| Compound | Symmetry | Case | Functional | Calculated energy band gap [eV] |
|---|---|---|---|---|
| NbWO4 | Cmmm | (100) surface plane, 10.5 Å thick layer | PBEsol | 0.00 |